We ran ωB97X-D3(BJ) on the gas-phase ligand exchange TiH(CH3)Cp2 + SiH4 → TiH2Cp2 + SiH3CH3 and found that its newly formed Ti–H bond distance in product 1 is 1.68 Å, its BO_Mayer(Ti–H) of the new bond in product 1 is 0.88, its net atomic charge of Ti in the first product by Hirshfeld partitioning is 0.23 e, its new Si–C bond length in the second product is 1.87 Å, its Mayer bond order (MBO) of the newly formed Si–C bond in the second product is 1.10 and its Hirshfeld (stockholder) charge on the second product's Si atom is 0.31 e.